DFT results

Q: What does DFT (r2SCAN) give for Sr2Bi2MnO6 (strontium bismuth manganese oxide) (#44)?
A: The net spin moment is 0.00 μB per atom.

Task: estimate the PBE+U result for ZnMn4O5 (zinc manganese oxide) (#82).
Answer: net spin moment 0.00 μB per atom

Task: estimate the DFT (r2SCAN) result for BaMnFeAs2 (barium manganese iron arsenide) (#66).
Answer: net spin moment 0.20 μB per atom

Task: estimate the DFT (r2SCAN) result for intermetallic NiPtZn2 (#123).
Answer: net spin moment 0.00 μB per atom